First-principles data

Within r2SCAN+rVV10, one Cr atom on substrate-free monolayer 1H-MoTe2 with an isolated O_Te point defect in the top Te sublayer (remark: this method missed its lab check) is found to have an Eb at the lowest-energy site, relative to the free atom (positive = bound) of 1.85 eV, an energy at the top of the pass-through barrier, relative to the atom far from the sheet of -0.25 eV, an energy at the most stable site relative to bulk Cr of 1.90 eV, a formation energy of the pass-through transition state, referenced to bulk Cr of 3.50 eV, an energy relative to an adatom on the pristine sheet at its deepest site of -0.72 eV and a transition-state energy for passing through the sheet, relative to an adatom on the pristine sheet of 0.88 eV.
Within HISS, nitrogen substituting for oxygen in amorphous Ga2O3 (relative to half a molecule each of N2 and O2, electron chemical potential at the CBM, O site originally bonded to Ga at 1.86, 1.89 and 1.96 Å) (remark: a learned potential made the glass; not checked against measurements, and a related check on crystals missed; one site in one model) is found to have a ΔEf (charge +1) of 7.00 eV and a ΔEf (charge -1) of 2.51 eV.
gaseous SnCl2I⁺ (singlet, cation of: dichloroiodotin) was studied in ωB97X-D3(BJ), where its vibrational wavenumber in the harmonic approximation (mode 1 out of 6, lowest first) equals 75 cm-1, its vibrational wavenumber in the harmonic approximation (mode 2 out of 6, lowest first) equals 98 cm-1, its vibrational wavenumber in the harmonic approximation (mode 3 out of 6, lowest first) equals 107 cm-1, its vibrational wavenumber in the harmonic approximation (mode 4 out of 6, lowest first) equals 251 cm-1, its vibrational wavenumber in the harmonic approximation (mode 5 out of 6, lowest first) equals 442 cm-1 and its vibrational wavenumber in the harmonic approximation (mode 6 out of 6, lowest first) equals 464 cm-1.
Within LAK ΔSCF on r2SCAN geometries, a Ga atom (with a share of the trapped electrons; neighbours O at 1.89, 1.90 and 1.99 Å; nearest metal Zn at 2.58 Å; 1.32 Å from the defect) at an O vacancy (charge 0; the missing O was bonded to 2 Ga and 1 Zn; nearest metals Ga at 1.3 Å, Zn at 1.9 Å, Ga at 2.5 Å, Ga at 3.1 Å and Zn at 3.4 Å) in a-InGaZnO4 (remark: not checked against measurements; a learned potential made the glass) is found to have a core-electron binding energy shift ΔCEBE of Ga 2p from the Ga mean in the defect-free film of -0.94 eV.
C (carbon) (space group Fd-3m) (stretched along [110], otherwise unconstrained) was studied in r²SCAN, where its strain perpendicular to both the pulling direction and [001] at 15% axial extension equals -0.3 % and its strain perpendicular to both the pulling direction and [001] at 17.5% axial extension equals -0.4 %.
Within LDA on r2SCAN+rVV10 geometries, a free-standing (100) film of 6 cation layers cut from cubic (fluorite, Fm-3m) CeO2 (with 1 NH3 taken up on each face per 29 Å² cell) (remark: not checked against measurements; sensitive to the arrangement of H) is found to have a magnitude of the vacuum-level step across the film of 0.00 eV.
a coherent epitaxial Ag film on Nb(100) was studied in rev-vdW-DF2 (remark: the same calculation in r2SCAN+rVV10 missed its lab check on wetting), where its per-atom energy of deposited monolayer 1 relative to the unstrained bulk metal (negative if the film wets the substrate) equals -0.48 eV, its layer-resolved formation energy per atom, ML 2, relative to unstrained bulk metal equals -0.12 eV, its layer-resolved formation energy per atom, ML 3, relative to unstrained bulk metal equals 0.05 eV, its γ(1 ML/substrate) − γ(bare substrate), with μ_metal = E_bulk equals -0.71 J/m2, its average energy per atom to desorb the whole first monolayer as free atoms equals 3.24 eV and its energy change per atom on swapping the first monolayer with the substrate's outermost layer equals 1.92 eV.
Within DD-RSH-CAM, Sb on As's site in zinc-blende InAs (space group F-43m) (remark: this method missed its lab check) is found to have an only stable charge state q of 0.00 e.
Within ωB97M-V//r2SCAN+rVV10 with a CCSD(T) cluster correction, the reaction Si2H6(g) + H* → Si2H5* + H2(g) (exchange with a surface group; the molecule's Si atom gives one of its own H atoms to the leaving group, and takes the surface's) at a surface Ge atom next to Ge on Si(001)-(2×1):H (slab model with a 2.36 nm² lateral cell) (remark: not checked against measurements) is found to have an activation energy from the adsorbed state of 2.42 eV, an apparent activation energy (TS relative to the separated reactants) of 1.92 eV, a reverse reaction barrier relative to the adsorbed product state of 2.49 eV and an overall energy barrier including desorption (largest rise from any state to a later one) of 2.42 eV.
Within DD-RSH-CAM, a Cl-on-N substitution in ordered Ga0.125Al0.875N (space group Cm) (ordered alloy, site 4b, coordination 3 Al + 1 Ga, mean host bond length 1.90 Å) is found to have a double donor level (+2/+1) above Ev of 4.92 eV, a double donor level (+2/+1) below Ec of 1.06 eV, a donor level (+1/0) above Ev of 5.24 eV and a donor level (+1/0) below Ec of 0.74 eV.
the gas-phase reaction In(OEt)3 → InH(OEt)2 + MeCHO was studied in CCSD(T)//PBE0-D3(BJ) (remark: not checked against measurements), where its ΔH_298K for the reaction equals 76.1 kJ mol⁻¹.
Within PBEsol on r2SCAN geometries, Mo replacing Au at the coherent twin interface with (111) twin plane in Au (gold) (space group Fm-3m) (remark: not checked against measurements; this method finds another magnetic state) is found to have a segregation energy at the site closest to the fault plane (negative = bound) of 0.090 eV and a minimum segregation energy among sites near the fault, negative if attractive of 0.045 eV.
Within r2SCAN ΔSCF on r2SCAN+rVV10 geometries, an N atom (in C9H24HfN3; bonded to 2 C and Hf; one of 3 alike) of the adsorbed product of the step Si-H* + Hf(NEtMe)4 → Si-Hf(NEtMe)3* + HNEtMe on Si(100)-(2×1), with one H on each dimer atom (coverage 0.85 per nm²) (remark: not checked against measurements; the product may have lower forms) is found to have a N 1s core-level shift relative to N bonded to 2 C and one Hf in gas-phase Hf(NEtMe)4 of -0.02 eV, an initial-state contribution to the N 1s core-level shift relative to N bonded to 2 C and Hf in gas-phase Hf(NEtMe)4 of 1.20 eV and a screening contribution to the N 1s binding energy shift with respect to N bound to 2 C and Hf in gaseous TEMAH of -1.22 eV.
The band of the Ge-H stretch of GeH bonded to three Ge (one mode per cell) at the reacting site before the step Ge-H* + HfCl4 → Ge-Cl* + HfHCl3 on dimerized Ge(100) slab (2×1 reconstruction, one terminal H per dimer atom) (computational cell 1.3 nm² in area) was studied in r2SCAN+rVV10, where its mean bond length ⟨r⟩ of the stretching bonds equals 1.541 Å and its Cartesian IFC between the bonded atoms in the bond direction equals 15.0 eV/Å².
An ordered monolayer of the thiol C4H10S (R-SH → RS* + ½ H2, R = butyl) on clean Cu(111) (grafting density 4.55 molecules/nm², 1 per simulation cell) was studied in rev-vdW-DF2 (remark: this kind of calculation missed its lab check; without the metal adatoms that real thiolates bind), where its monolayer height, measured from the uncoated surface's highest atom to the molecules' highest atom with H omitted equals 5.9 Å.
A Zn atom (neighbours O at 1.95, 1.99, 2.01 and 2.06 Å; H at 1.86 Å; nearest metal Zn at 2.85 Å; 1.86 Å from the defect) at interstitial H (charge -1; as H on metal; nearest metals Zn at 1.9 Å, In at 2.0 Å, In at 2.2 Å, Zn at 3.2 Å and Ga at 3.3 Å) in amorphous In-Ga-Zn oxide (In:Ga:Zn = 5:1:6) was studied in HSE06 on r2SCAN geometries (remark: such values missed their lab check; a learned potential made the glass; usually not the lowest form at this charge), where its ⁶⁷Zn quadrupolar coupling constant C_Q equals -14.6 MHz and its asymmetry parameter of the nuclear quadrupole interaction equals 0.51.